compound	space group	method	result
LaPdSi2 (lanthanum palladium silicide)	Cmcm	DFT (r2SCAN)	La 5d partial density of states at the Fermi level per eV per La atom 0.48; La 4f partial density of states at the Fermi level per eV per La atom 0.085; Pd 4d partial density of states at the Fermi level per eV per Pd atom 0.20; Si 3p partial density of states at the Fermi level per eV per Si atom 0.27
Cr3 O14 P4	P21/c	r²SCAN+U	Cr 3d partial density of states at the Fermi level per eV per Cr atom 0.93; P 3p partial density of states at the Fermi level per eV per P atom 0.011; O 2p partial density of states at the Fermi level per eV per O atom 0.040
LaCo3Ga2 intermetallic	P6/mmm	DFT (r2SCAN)	La 5d partial density of states at the Fermi level per eV per La atom 0.31; La 4f partial density of states at the Fermi level per eV per La atom 0.055; Co 3d partial density of states at the Fermi level per eV per Co atom 0.67; Ga 4s partial density of states at the Fermi level per eV per Ga atom 0.032; Ga 4p partial density of states at the Fermi level per eV per Ga atom 0.22
YRhGe2 (yttrium rhodium germanide)	R-3m	DFT (r2SCAN)	Y 4d partial density of states at the Fermi level per eV per Y atom 0.37; Rh 4d partial density of states at the Fermi level per eV per Rh atom 0.56; Ge 4s partial density of states at the Fermi level per eV per Ge atom 0.039; Ge 4p partial density of states at the Fermi level per eV per Ge atom 0.30
Sb1 Sc2 Te1	R3m	r²SCAN+rVV10	Sc 3d partial density of states at the Fermi level per eV per Sc atom 1.32; Sb 5s partial density of states at the Fermi level per eV per Sb atom 0.004; Sb 5p partial density of states at the Fermi level per eV per Sb atom 0.052; Te 5s partial density of states at the Fermi level per eV per Te atom 0.004; Te 5p partial density of states at the Fermi level per eV per Te atom 0.048
BaSrPt4Sn2	P-6m2	DFT (r2SCAN)	Ba 5d partial density of states at the Fermi level per eV per Ba atom 0.31; Sr 4d partial density of states at the Fermi level per eV per Sr atom 0.24; Pt 5d partial density of states at the Fermi level per eV per Pt atom 0.26; Sn 5s partial density of states at the Fermi level per eV per Sn atom 0.041; Sn 5p partial density of states at the Fermi level per eV per Sn atom 0.58
Hf6Zn5Ga	Immm	DFT (r2SCAN)	Hf 5d partial density of states at the Fermi level per eV per Hf atom 0.67; Zn 3d partial density of states at the Fermi level per eV per Zn atom 0.013; Ga 4s partial density of states at the Fermi level per eV per Ga atom 0.015; Ga 4p partial density of states at the Fermi level per eV per Ga atom 0.16
Pd6PtSi (palladium platinum silicide)	R-3	DFT (r2SCAN)	Pd 4d partial density of states at the Fermi level per eV per Pd atom 0.39; Pt 5d partial density of states at the Fermi level per eV per Pt atom 1.10; Si 3p partial density of states at the Fermi level per eV per Si atom 0.14